Computed values

Within LDA on PBEsol geometries, randomly placed Hf atoms on Ti sites in TiSi2 [Fddd] (24.8 per 100 lattice sites, or 74% of the Ti sites) is found to have a density of states at the Fermi level of 0.34 states/(eV atom).
Within RPBE on rescaled r2SCAN geometries, a free-standing (100) nanofilm (thickness 1.67 nm) of cubic PtAl2 [Fm-3m, cubic] (11-atomic-layer slab with two Al-terminated surfaces) is found to have a density of states at the Fermi level of 0.360 states/(eV atom).
Randomly placed interstitial F atoms in CuAl2 [I4/mcm] (11.9 per 100 lattice sites) was studied in PBEsol (remark: a cell changed shape, which a film might not allow), where its density of states at the Fermi level equals 0.26 states/(eV atom).
A free-standing (110) nanofilm (thickness 1.14 nm) of tetragonal WSi2 [I4/mmm, tetragonal] (slab of 5 atomic layers, ordered N adlayer (5.6 atoms/nm²) on the top surface) was studied in PBEsol + non-self-consistent spin-orbit coupling on rescaled r2SCAN geometries, where its electronic density of states D(EF) per atom of the conducting material equals 0.492 states/(eV atom).
Zr randomly substituted for Al in cubic NiAl [Pm-3m, cubic] (concentration 24% on the aluminum sublattice, 11.8 per 100 sites overall) was studied in r2SCAN on PBEsol geometries, where its density of states at the Fermi level equals 0.49 states/(eV atom).
Within LDA on PBEsol geometries, amorphous Co35W65 (melt-quenched, begun with parallel moments) (remark: not fully relaxed; a learned potential made the glass) is found to have a N(EF) of 0.98 states/(eV atom).
A free-standing (0001) nanofilm (thickness 0.65 nm) of hexagonal Os [P6_3/mmc, hexagonal] (slab of 3 atomic layers, ordered O adlayer (7.7 atoms/nm²) on the top surface) was studied in PBEsol + non-self-consistent spin-orbit coupling on rescaled r2SCAN geometries, where its electronic density of states D(EF) per atom of the conducting material equals 0.820 states/(eV atom).
A free-standing wire, 0.63 nm across and running along [0001], of trigonal Pd2Al3 [P-3m1, trigonal] (modeled as a periodic Al6Pd4 cell of 10 atoms) was studied in PBEsol + non-self-consistent spin-orbit coupling on rescaled r2SCAN geometries, where its smeared DOS at EF (Fermi level inside the gap) equals 0.0144 states/(eV atom).
Within PBEsol, Mg randomly substituted for Cu in cubic Cu [Fm-3m, cubic] (concentration of 25.0 per 100 host sites) (remark: the lattice partly rebuilt itself on relaxing; a cell changed shape, which a film might not allow) is found to have a density of states at the Fermi level of 0.32 states/(eV atom).
Ti randomly substituted for Al in cubic RhAl [Pm-3m, cubic] (concentration 24% on the aluminum sublattice, 11.8 per 100 sites overall) was studied in PBEsol, where its density of states at the Fermi level equals 0.57 states/(eV atom).
Within RPBE on rescaled r2SCAN geometries, a free-standing (111) nanofilm (thickness 1.19 nm) of cubic Ag [Fm-3m, cubic] (slab of 5 atomic layers, ordered H adlayer (6.9 atoms/nm²) on the top surface) is found to have an electronic density of states D(EF) per atom of the conducting material of 0.286 states/(eV atom).
A free-standing wire, 0.43 nm across and running along [0001], of trigonal Cu2Al3 [P-3m1, trigonal] (modeled as a periodic Al3Cu2 cell of 5 atoms) was studied in RPBE on rescaled r2SCAN geometries, where its density of states at the Fermi level equals 0.743 states/(eV atom).